Calculated properties

reaction Mo(N(CH3)2)4* → Mo(N(CH3)2)3* + N(CH3)2* on Mo(110) precovered with 9.1 NH per nm², slab area 1.75 × 10⁻¹⁴ cm² per cell / harmonic transition-state theory on r2SCAN+rVV10//rev-vdW-DF2 (remark: the same calculation in rev-vdW-DF2 missed its lab check on clean surfaces' barriers; the barrier may be too high, as the path starts above the reactants' lowest state; the layer rearranges into a higher form than its reference, and a lower one may exist; may be too fast, as any rise to the separated fragments isn't counted) / common logarithm of the reaction probability per surface collision from the gas phase at 300 °C, layer blocking not included: -1.3